Computed values

Formula  Symmetry  Case  Functional  Remark  Result  measured
AgLi2LaBi2  P-3m1  -  r²SCAN  -  average volume per atom 24 Å3/atom  -
tetragonal Co2Al3  I4/mmm  -  GGA-PBEsol  -  bulk modulus 160 GPa  -
monoclinic BiIn2YTe6  Cm  in the BiIn2SbTe6 lattice  DFT-LDA  doubtful: the gap is so narrow that the bands may be crossed or inverted  calculated band gap 0.1 eV  -
tetragonal SrMg2Ir4Si4  I-42m  at 2.5 gigapascals  GGA-PBEsol  -  DOS near E_F (about ±0.4 eV) 0.380 states/eV per atom  -
rhombohedral DyCsSe2  R-3m  -  GGA-PBEsol  -  magnetic moment 1.2 μ_B/atom  -
orthorhombic Ti3MoIn2  Cmmm  -  SevenNet-l3i5 (machine-learned potential)  doubtful: it relaxed to a cell whose proportions differ from the given one's by over 8%; without LO-TO splitting  highest-frequency Γ mode without LO–TO splitting 234 cm⁻¹  -
tetragonal Nb2Rh2InSb  I-42d  -  MS0  -  calculated band gap 0.6 eV  -
rhombohedral SrCu  R-3m  -  HSE  -  DOS near E_F (about ±0.2 eV) 0.458 states/eV per atom; mean Fermi velocity ⟨v_F⟩ 5.437 10⁵ m/s  -
Cd2SnZn2Te5  Cc  -  GGA-PBEsol  -  harmonic average of the effective mass of holes over crystal directions 0.569 m_0  -
orthorhombic Pt7Ni5  Pmm2  under biaxial strain of +2% in the (010) plane  rev-vdW-DF2  -  DOS near E_F (about ±0.4 eV) 1.479 states/eV per atom; spin polarization around the Fermi energy -38.38 %; maximum atom-resolved spin moment 0.764 μ_B  -
cubic CoNi3Se4  P-43m  -  PBEsol+SOC  -  calculated band gap 0.0 eV  -
orthorhombic ScCoSiC  Pmc21  -  MACE-MPA-0 (machine-learned potential)  -  lowest q = 0 optical phonon frequency ν_opt (minus sign if imaginary) 37.62 cm⁻¹  -
B5Al3N4As4  R3m  -  r²SCAN  -  enthalpy of formation -0.2 eV per atom  -
Rh6PtCu  C2/m  on the lattice of Rh6NiCu  DFT-LDA  -  calculated band gap 0.0 eV  -
orthorhombic GeSc2S2Te2  Imm2  -  r²SCAN  -  density 4.539 g/cm³; average nearest-neighbor distance ⟨d_NN⟩ 2.579 Å; lattice constant a 5.491 Å; b lattice parameter 5.746 Å; cell parameter along the c axis 11.17 Å; average of the 6 shortest interatomic distances from the Sc site 2.783 Å  -
trigonal BiTeF  P3m1  -  rev-vdW-DF2  -  extinction coefficient k at 193 nm 1.594  -
orthorhombic SrV2O5  Pmmn  -  HSE  -  calculated band gap 3.3 eV  -
orthorhombic Ru4Co2PtNi  Amm2  -  N12  doubtful: it includes the strain energy of another functional's geometry  enthalpy of formation 0.1 eV per atom  -
orthorhombic B5Al3PSb7  Pmm2  -0.8% strain applied along the [100] axis  GGA-PBEsol  -  average volume per atom 21 Å3/atom  -
monoclinic HfZrTiRuN4  P2/m  under biaxial strain of +3% in the (001) plane  r²SCAN  -  average volume per atom 11 Å3/atom  -
hexagonal LuZnGe  P63/mmc  in the LaZnGe lattice  GGA-PBEsol  -  bulk modulus 39 GPa  -
rhombohedral Ti2Mo2C3N  R-3m  -  MACE-MPA-0 (machine-learned potential)  -  average volume per atom 10 Å3/atom  -
orthorhombic copper germanium selenide  Cmc21  under biaxial strain of -1.5% in the (010) plane, other dimensions fixed  HSE  -  calculated band gap 1.0 eV  unstrained Cu2GeSe3 (Imm2): band gap 0.78 eV (direct)
rhombohedral As8S9  R-3m  -  HSE06+D3(BJ)  -  calculated band gap 0.4 eV  -